Computed values

At the DFT-PBEsol level, the band of the O-H stretch of weakly hydrogen-bonded OH bonded to Si (2 modes per cell) at the reacting site before the step O-H* + HfBr4 → O-HfBr3* + HBr on α-cristobalite SiO2(101) surface with 4.9 single silanol groups per nm² (1.6 nm² supercell) shows a d_avg of the bonds involved in the stretching mode of 0.985 Å.
According to rev-vdW-DF2, the band of the antisymmetric Mo-F stretch of F bonded to Mo (mixed with the Mo-O stretch of OH bonded to Mo; bend of OH bonded to two Al; the higher in wavenumber of 2 such; one mode per cell) at the reacting site after the step O-MoF5* + H2O → O-MoF4(OH)* + HF (earlier: MoF6 binds at O-H and loses F as HF) on hydroxylated α-Al2O3(0001) surface with 15.3 bridging OH groups per nm² (1.4 nm² supercell) (remark: the product may have lower forms) has a d_avg of the bonds involved in the stretching mode of 1.886 Å.